Simulation summary

## Au3Hg (space group Pm-3m)
DFT-r2SCAN results
crystallographic density D_x: 17.85 g/cm^3
energy relative to competing phases: 50 meV atom⁻¹
cohesion energy: 2.62 eV atom⁻¹
Fermi-level density of states: 0.30 per eV per atom